| formula | symmetry | method | C33 [GPa] | C44 [GPa] | polycrystalline Poisson's ratio ν (Hill average) |
|---|---|---|---|---|---|
| zinc chloride (ZnCl2) | R-3m | optB88-vdW | 36.46 | 6.88 | 0.304 |